Calculated properties

compound	case	theory	In-O Wiberg bond order (bond to the leaving group)
the second transition state in the aqueous cleavage of the In-O bond of In(OH)2(H2O)-OGa(OH)2(H2O) (a cluster model of an oxide of In, Ga, Zn or Sn, such as IGZO or ITO) by HF with H3O⁺	3 further explicit waters, etchant at 1 mol/L, its parts already together, a path on which the metal first binds the new group; at this point: In-O breaks	ωB97M-V/SMD//B3LYP-D4	0.13